Computed values

## SiO2(101) (α-cristobalite, 4.9 single silanols/nm²), band of the Si-O stretch of OH bonded to Hf and Si (one mode per cell) at the reacting site after the step Hf-O-H* + GaMe3 → Hf-O-GaMe2* + CH4 (earlier: HfCl4 binds at O-H and loses Cl as HCl, then H2O replaces the grafted group's Cl with OH, releasing HCl (three times)), 1.6 nm² surface cell
r²SCAN+rVV10 results
remark: such values missed their lab check in r2SCAN+rVV10; the product may have lower forms
harmonic wavenumber: 848 cm-1
harmonic wavenumber with D in place of H: 861 cm-1